Computed values

Task: estimate the rev-vdW-DF2 result for Nb in place of one Pt atom 4.0 Å below the Si-terminated PtSi(011) surface (axes b < a < c).
Answer: z(Nb) − z(top atoms of clean surface) -3.73 Å, deviation of the niobium atom from the regular lattice position 0.31 Å, nearest-neighbor Nb–Si distance 2.48 Å, nearest-neighbor Nb–Pt distance 2.88 Å, partial charge on Nb from Bader analysis 0.91 e and maximum host-atom displacement Δr_max 0.22 Å

Task: estimate the rev-vdW-DF2 result for Nb in place of one Pd atom 2.3 Å below the Pd(111) surface.
Answer: z(Nb) − z(top atoms of clean surface) -2.18 Å, deviation of the niobium atom from the regular lattice position 0.09 Å, nearest-neighbor Nb–Pd distance 2.70 Å, partial charge on Nb from Bader analysis 1.52 e and maximum host-atom displacement Δr_max 0.04 Å

Q: What does rev-vdW-DF2 give for Nb in place of one Ru atom 3.0 Å below the Ru(10-10) surface?
A: The z(Nb) − z(top atoms of clean surface) is -2.98 Å, the deviation of the niobium atom from the regular lattice position is 0.02 Å, the nearest-neighbor Nb–Ru distance is 2.67 Å, the partial charge on Nb from Bader analysis is 1.21 e and the maximum host-atom displacement Δr_max is 0.05 Å.